Calculated properties

hexagonal cobalt (Co) [P6_3/mmc], uniaxial strain ⊥ (0001), zero transverse strain / GGA-PBEsol (remark: past the first instability in PBEsol) / length of the most stretched Co–Co bond at 12% tensile strain: 2.637 Å / length of the most stretched Co–Co bond at 15% tensile strain: 2.687 Å / length of the most stretched Co–Co bond at 18% tensile strain: 2.738 Å / length of the most stretched Co–Co bond at 21% tensile strain: 2.789 Å / length of the most stretched Co–Co bond at 24% tensile strain: 2.840 Å / length of the most stretched Co–Co bond at 27% tensile strain: 2.892 Å